## α-cristobalite SiO2(101) with 4.9 single silanols per nm², C atom (in C3H8AlO2; bonded to 3 H and C; one of 2 alike) of the adsorbed product of the step O-AlMe(OiPr)* + H2O → O-Al(OH)(OiPr)* + CH4 (earlier: AlMe2(OiPr) monomer binds at O-H and loses Me as CH4), coverage 0.61 per nm²
PBEsol ΔSCF on r2SCAN+rVV10 geometries results
remark: its lab check passed, but had no case like this; the product may have lower forms
EB(C 1s) (adsorbate-free surface E_vac = 0, calibrated to one experimental line): 290.07 eV